{"formula": "Sc-Pd-Ga compound ScPdGa4", "sg": "P2_1/m, No. 11", "case": "neutral Pd_Ga (6-fold site), 24-atom cell", "xc": "HSE12s", "density of states within about 0.4 eV of the Fermi energy [states/eV per atom]": 0.274}
{"formula": "Ta-Nb-W compound Ta3NbW4", "sg": "Pmmm, No. 47", "case": "Ti_Nb, 1 in 4", "xc": "HSE06", "density of states within about 0.4 eV of the Fermi energy [states/eV per atom]": 0.683}
{"formula": "Ba2IrO4 (barium iridium oxide)", "sg": "I4/mmm, No. 139", "case": "Fe_Ir, 1 in 5", "xc": "LDA", "density of states within about 0.4 eV of the Fermi energy [states/eV per atom]": 0.479, "spin polarization near the Fermi level [%]": -3.37, "largest single-site spin moment (m_max) [μ_B]": 3.607}
{"formula": "AlB2-type MoB2", "case": "Nb_Mo, 12.5% Nb", "xc": "r²SCAN", "density of states within about 0.4 eV of the Fermi energy [states/eV per atom]": 0.461}
{"formula": "Pt-In compound Pt2In3", "sg": "P-3m1, No. 164", "case": "Ru_In (6-fold site), 1 in 18", "xc": "PBEsol", "density of states within about 0.4 eV of the Fermi energy [states/eV per atom]": 0.412}
{"formula": "CsCl-type RuSi", "case": "Sc_Ru, 1 in 16", "xc": "r²SCAN", "density of states within about 0.4 eV of the Fermi energy [states/eV per atom]": 0.312}
{"formula": "Cu3Au-type PtCu3", "case": "Cd_Cu, 1 in 24", "xc": "r2SCAN+rVV10", "density of states within about 0.4 eV of the Fermi energy [states/eV per atom]": 0.396}
{"formula": "Co2AuTe4", "sg": "I41/amd", "case": "neutral O interstitial, 28-atom cell", "xc": "HSE06", "density of states within about 0.4 eV of the Fermi energy [states/eV per atom]": 0.251}